Simulation summary

bixbyite In2O3 (space group Ia-3), Mo on In's site next to interstitial F, charge 0, spin 1, on the In site with 6 O at a mean 2.19 Å, about C1 symmetry, nucleus: Mo with 6 O at 1.96 to 2.17 Å and 1 F at 2.07 Å, part of the defect and with the most spin by DD-PBE0 on HSE06 geometries (remark: not checked against measurements) → eQV_zz/h for ⁹⁵Mo -5.78 MHz